DFT results

Crystal, Symmetry, System, Theory, Remark, Overall reaction energy per atom removed [eV]
β-ZrF4(100) with one added ZrF4 unit, -, "reaction Zr* + 4 F* + CH3CN(g) → ZrF4(CH3CN)(g) at the added Zr atom (originally bonded to 6 F), 1.54 nm² supercell", RPBE//r2SCAN+rVV10, not checked against measurements, -0.67
NiCl2(10-14) carrying one additional NiCl2 formula unit, -, "reaction Ni* + 2 Cl* + 2 HI(g) → NiI2(g) + 2 HCl(g) at the added Ni atom (originally bonded to 4 Cl), 1.44 nm² supercell", HSE06-D3(BJ)//r2SCAN+rVV10, r2SCAN+rVV10 missed its lab check on which materials etch; a lower magnetic state may exist, 0.99
(001) SnF4, -, "reaction Sn* + 4 F* + 3 H2O(g) → Sn vacancy + SnF(OH)3(g) + 3 HF(g) at a top Sn atom (originally bonded to 6 F), 1.65 nm² supercell", RPBE//r2SCAN+rVV10, r2SCAN+rVV10 missed its lab check on which materials etch, 2.29
(01-12) InF3, -, "reaction In* + 3 F* + en(g) → In vacancy + InF3(en)(g) (en = ethylenediamine) at a top In atom (originally bonded to 6 F), 1.17 nm² supercell", HSE06-D3(BJ)//r2SCAN+rVV10, not checked against measurements, 2.72
fluorinated α-Al2O3 (0001) surface with an F coverage of 10.2 nm⁻², -, "reaction Al* + 3 F* + N2H4(g) → Al vacancy + AlF3(N2H4)(g) at a top Al atom (originally bonded to 3 F and 3 O), rebuilt surface geometry, in-plane cell area 1.37 nm²", ωB97M-V//r2SCAN+rVV10, "not checked against measurements; the surface has many rebuilt forms, and lower ones may exist", 2.85
beta-PbF2 (111), -, "reaction Pb* + 2 F* + SiI4(g) → Pb vacancy + PbFI(g) + SiFI3(g) at a top Pb atom (originally bonded to 7 F), 1.35 nm² supercell", HSE06-D3(BJ)//r2SCAN+rVV10, r2SCAN+rVV10 missed its lab check on which materials etch; may include a rearrangement of the surface; the vacancy's form may be peculiar to r2SCAN+rVV10, 2.05
amorphous HfOF2 (a-HfOF2), -, "reaction Hf* + 4 F* + 3 HI(g) → Hf vacancy + HfFI3(g) + 3 HF(g) at a top Hf atom (originally bonded to 6 F), 1.39 nm² supercell", HSE06-D3(BJ)//r2SCAN+rVV10, r2SCAN+rVV10 missed its lab check on which materials etch; one site of one small amorphous model, 3.19
bulk MnCl2, R-3m, etch reaction MnCl2(s) + CH3COOH(g) → MnCl(CH3COO)(g) + HCl(g), HSE06-D3(BJ)//r2SCAN+rVV10, only r2SCAN+rVV10 has a lab check's verdict, 2.60
YF3(010) carrying one additional YF3 formula unit, -, "reaction Y* + 3 F* + 2 Hhfac(g) → YF(hfac)2(g) + 2 HF(g) at the added Y atom (originally bonded to 6 F), 1.66 nm² supercell", HSE06-D3(BJ)//r2SCAN+rVV10, r2SCAN+rVV10 missed its lab check on which materials etch, 1.91
fluorinated bixbyite In2O3(111) with 3.4 F/nm², -, "reaction In* + 3 F* + NMe3(g) → In vacancy + InF3(NMe3)(g) at a top In atom (originally bonded to 3 O and 3 F), 1.78 nm² supercell", ωB97M-V//r2SCAN+rVV10, not checked against measurements, 4.91
surface-fluorinated rutile-type SnO2(110) with an areal F density of 9.3 nm⁻², -, "reaction Sn* + 4 F* + 2 NH3(g) → Sn vacancy + SnF4(NH3)2(g) at a top Sn atom (originally bonded to 5 O and 1 F), 1.29 nm² supercell", ωB97M-V//r2SCAN+rVV10, not checked against measurements; sensitive to the slab's thickness, 3.58
CdF2(111), -, "reaction Cd* + 2 F* + 2 SiCl4(g) → Cd vacancy + CdCl2(g) + 2 SiFCl3(g) at a top Cd atom (originally bonded to 7 F), 1.50 nm² cell", RPBE//r2SCAN+rVV10, r2SCAN+rVV10 missed its lab check on which materials etch, -0.03
fluorinated anatase TiO2(101) with an F coverage of 10.3 nm⁻², -, "reaction Ti* + 4 F* + Ga(NMe2)3(g) → Ti vacancy + TiF3(NMe2)(g) + GaF(NMe2)2(g) at a top Ti atom (originally bonded to 4 O and 2 F), 1.16 nm² supercell", r2SCAN+rVV10, this method missed its lab check on which materials etch, 3.67
(10-10) LaCl3, -, "reaction La* + 3 Cl* + 3 HBr(g) → La vacancy + LaBr3(g) + 3 HCl(g) at a top La atom (originally bonded to 8 Cl), 1.96 nm² supercell", HSE06-D3(BJ)//r2SCAN+rVV10, r2SCAN+rVV10 missed its lab check on which materials etch, 4.88
bulk GaF3, R-3c, etch reaction GaF3(s) + HBr(g) → GaF2Br(g) + HF(g), rev-vdW-DF2//r2SCAN+rVV10, only r2SCAN+rVV10 has a lab check's verdict, 1.66
bulk NiF2 crystal, P42/mnm, etch reaction NiF2(s) + HBr(g) → NiFBr(g) + HF(g), ωB97M-V//r2SCAN+rVV10, only r2SCAN+rVV10 has a lab check's verdict, 2.82
bulk Ga2O3 crystal, C2/m, etch reaction 1/2 Ga2O3(s) + 3 HCl(g) + PEt3(g) → GaCl3(PEt3)(g) + 1.5 H2O(g), rev-vdW-DF2//r2SCAN+rVV10, only r2SCAN+rVV10 has a lab check's verdict, -1.81
6-coordinate surface site on α-AlF3(01-12), -, "reaction Al* + 3 F* + 2 Htfac(g) → Al vacancy + AlF(tfac)2(g) + 2 HF(g) (tfac = trifluoroacetylacetonate) at a top Al atom (originally bonded to 6 F), 1.92 nm² supercell", RPBE//r2SCAN+rVV10, r2SCAN+rVV10 missed its lab check on which materials etch, 2.87
(110) ZnF2, -, "reaction Zn* + 2 F* + DME(g) → Zn vacancy + ZnF2(DME)(g) (DME = 1,2-dimethoxyethane) at a top Zn atom (originally bonded to 5 F), 1.65 nm² supercell", RPBE//r2SCAN+rVV10, not checked against measurements, 1.36